Calculated properties

According to LDA, Fe2PtNi [Cmmm] (-1% [001] uniaxial strain) has a density of states within about 0.2 eV of the Fermi energy of 0.706 states/eV per atom, an average band velocity magnitude at EF of 3.833 10⁵ m/s, a spin polarization near EF of -36.76 % and a highest spin magnetic moment among all atomic sites of 2.658 μ_B. According to rSCAN, YGa2 [P6/mmm] has a density of states within about 0.2 eV of the Fermi energy of 0.361 states/eV per atom and an average band velocity magnitude at EF of 6.937 10⁵ m/s. At the r2SCAN level, Fe2CoNi [Fm-3m] (P = 6 GPa) shows a density of states within about 0.2 eV of the Fermi energy of 1.216 states/eV per atom, a spin polarization near EF of -78.68 % and a highest spin magnetic moment among all atomic sites of 3.000 μ_B. According to PW91, AlNb2 [P63/mmc] has a density of states within about 0.2 eV of the Fermi energy of 0.766 states/eV per atom. According to PBEsol, TaSi4C5 [R3m] has a density of states within about 0.2 eV of the Fermi energy of 0.284 states/eV per atom. At the r2SCAN level, ordered Cd0.5Mg0.5S0.75Te0.25 [Pmmm] shows a density of states within about 0.2 eV of the Fermi energy of 0.057 states/eV per atom. According to WC, ordered Hf0.5Zr0.5N [P-3m1] has a density of states within about 0.2 eV of the Fermi energy of 0.368 states/eV per atom and an average band velocity magnitude at EF of 4.145 10⁵ m/s. According to PBEsol, FeCrSiGe [P21] has a density of states within about 0.2 eV of the Fermi energy of 0.870 states/eV per atom, a spin polarization near EF of -12.84 % and a highest spin magnetic moment among all atomic sites of 0.741 μ_B. According to r2SCAN, CsCl-type AuLi [Pm-3m] has a density of states within about 0.2 eV of the Fermi energy of 0.218 states/eV per atom and an average band velocity magnitude at EF of 9.630 10⁵ m/s. According to PBEsol, ordered Ga0.5Al0.5Ru [Fm-3m] (in the GaNi2Al lattice) has a density of states within about 0.2 eV of the Fermi energy of 0.693 states/eV per atom, an average band velocity magnitude at EF of 5.736 10⁵ m/s, an isotropic shear modulus μ (Hill approximation) of 164.0 GPa, a Young's modulus E in the Hill approximation of 429.4 GPa, a C11 of 531.6 GPa and a C12 of 297.2 GPa. At the PBEsol+SOC level, LuTi2S4I [P4/mmm] shows a density of states within about 0.2 eV of the Fermi energy of 0.480 states/eV per atom. At the PBEsol level, scandium monotelluride [P63/mmc] (initial space group P63/mmc) shows a density of states within about 0.2 eV of the Fermi energy of 0.522 states/eV per atom and a ΔE relative to the NiAs-type structure of 8.810 meV/atom. At the rSCAN level, Ac2ZnSn [Fm-3m] (-1% biaxial strain parallel to (001)) shows a density of states within about 0.2 eV of the Fermi energy of 0.794 states/eV per atom and an average band velocity magnitude at EF of 3.906 10⁵ m/s. At the PBE level, Pt2Ge [P63/mmc] shows a density of states within about 0.2 eV of the Fermi energy of 0.536 states/eV per atom. According to rSCAN, Pt3Pd3GeSi2 [Amm2] (+2.4% biaxial strain in the (001) plane, other dimensions held) has a density of states within about 0.2 eV of the Fermi energy of 0.214 states/eV per atom, a ΔE vs. the undeformed cell of 18.68 meV/atom and a half-trace of the in-plane stress tensor (compression negative) of 7.767 GPa. At the PBE level, SnOS [P4/nmm] shows a density of states within about 0.2 eV of the Fermi energy of 0.439 states/eV per atom.